[r2SCAN+rVV10 + harmonic transition-state theory on rescaled rev-vdW-DF2 geometries and vibrations] H diffusion toward the bulk at the Ir(111) surface, H coverage 1.7 atoms/nm², from the most stable surface site to the most stable subsurface site up to 2.15 Å deep, tunneling neglected: log₁₀[k(200 °C)/s⁻¹] = -6.0, log₁₀[k(300 °C)/s⁻¹] = -2.7, log₁₀[k(400 °C)/s⁻¹] = -0.4